We ran RPBE on r²SCAN+rVV10 geometries on the Co(0001)/w-Al0.86Sc0.14N(0001)/Co(0001) junction in short circuit (hcp cobalt contacts strained to fit a film 8 cation layers thick, ordered alloy with the less common cation in zigzag chains, sharp interfaces, single polarization domain) (remark: the same calculation in HSE06 missed its lab check; an electrode reconstructed) and found that its n-type Schottky barrier with polarisation pointing away from the interface is 1.65 eV, its Φn (P pointing toward the interface) is 1.87 eV, its Φp (P pointing away from the interface) is 1.87 eV and its hole injection barrier at the electrode to which the polarization points is 1.65 eV.